Simulation summary

compound	symmetry	case	lab value	method	remark	electron work function [eV]
SSeTi	-	2D sheet	-	PBEsol	-	5.45
AlCuNi	Cm, no. 8	(010) surface, 8.2 Å film	-	AM05	-	3.98
copper	-	film with its surfaces parallel to the (111) planes, about 8 Å thick, with Au for the outermost Cu	-	r2SCAN	-	4.98
ThOs2Si2	I4/mmm	(100) surface, 6.3 Å film	-	PBEsol	-	4.36
WP	-	(100) film, about 11 Å thick, with C for the outermost P	-	PBE	-	5.02
theta-Al2Cu	I4/mcm	(101) surface, 5.6 Å film	-	PBEsol	-	4.49
ZrN	P63/mmc	(10-10) surface, 5.5 Å film	ZrN (Fm-3m): work function = 3.9 eV	PBE	-	3.80
Pb<sub>3</sub>SSe<sub>2</sub>	Immm, no. 71	(001) surface, 6.4 Å film	-	r2SCAN	doubtful	4.52
Ge<sub>4</sub>Si<sub>2</sub>Ta<sub>3</sub>	C222, no. 21	(001) surface, 6.7 Å film	-	PBEsol	-	4.29
NTaTi	Cmmm, no. 65	(100) surface, 14.0 Å film	-	PBEsol	-	3.00
LiO<sub>2</sub>Ti	I4<sub>1</sub>/amd, no. 141	(100) surface, 10.2 Å film	-	PBEsol	-	2.24
face-centered cubic zirconium	-	(111) surface, 12.9 Å film	Zr (P63/mmc): work function = 4 eV (approximate mid-value of reported values)	PBEsol	-	4.33
silicon	-	film with its surfaces parallel to the (001) planes, about 10 Å thick, with Ge for the outermost Si	-	LDA	-	4.41
Cu2PBr	R3m	(11-20) surface, 3.6 Å film	-	PBE	-	4.99
Ni3Fe	Pmmn	(100) surface, 8.0 Å film	-	PBE	-	4.74
titanium monocarbide	-	film with its surfaces parallel to the (001) planes, about 11 Å thick, with Zr for the outermost Ti	-	vdW-DF2	-	3.55
LiNa<sub>2</sub>O<sub>6</sub>Rh<sub>3</sub>	C2/m, no. 12	(010) surface, 14.1 Å film	-	PBE	-	3.57
W2C	Pbcn	(001) surface, 7.8 Å film	W2C (phase not stated): work function = 4.58 eV (Richardson constant 190 A/cm2K2)	PBEsol	-	4.05
tungsten mononitride	P6<sub>3</sub>mc, no. 186	(10-10) surface, 7.5 Å film	WN (phase not stated): work function = 5 eV	PBE	-	4.39
Cu<sub>6</sub>Pt	C2/m, no. 12	(100) surface, 4.3 Å film	-	PBEsol	-	4.77
Mn2FeNi	P4mm	(110) surface, 3.5 Å film	-	LDA	-	4.77
FeMnTe<sub>2</sub>	P-3m1, no. 164	(10-10) surface, 14.1 Å film	-	LDA	-	4.84
rock-salt ZrC	Fm-3m	(001) surface, 4.7 Å film	ZrC (Fm-3m): work function = 3.8 eV	PBE	doubtful	2.97
TiNbSiGe	Cm	(010) surface, 3.6 Å film	-	revPBE	-	3.85